When hafnium zirconium silicide (HfZrSi) (Ima2) is calculated with PBEsol, the density of states within about 0.2 eV of the Fermi energy is 0.452 states/eV per atom, the GH is 98.09 GPa, the E_VRH is 239.1 GPa, the Poisson's ratio (Hill) is 0.219, the longitudinal sound speed in the polycrystalline material is 5.534 km s⁻¹ and the transverse sound velocity vt of the polycrystalline aggregate is 3.320 km s⁻¹.